First-principles data

Compound  Space group  Theory  Remark  Result
(1 1 0)-oriented orthorhombic PrNb3O9 surface  Pna21  r2SCAN  -  surface energy 1.16 J/m2
orthorhombic ZrZnSb2  Pmmn  r2SCAN  -  shear modulus 49 GPa; Young's modulus 124 GPa
trigonal AlSiCN  P3m1  r2SCAN  -  density 3.24 g/cm³; energy above competing phases 31 meV/atom; cohesive energy 6.10 eV/atom
triclinic BeZr4Ta2Br12  P-1  r2SCAN+rVV10  -  shear modulus 22 GPa; Young's modulus 52 GPa
hexagonal Be2AlCN  P63cm  r2SCAN  -  volume 8.2 Å³/atom
Ga2Al5IrO12  P-1  HSE06  -  theoretical band gap 3.35 eV
triclinic Mn12Ge11SiO36  P1  HSE06  the magnetic order is undecided  magnetic moment 0.00 μB/atom
Ba2RuTaO6  Fm-3m  r2SCAN  -  theoretical band gap 0.00 eV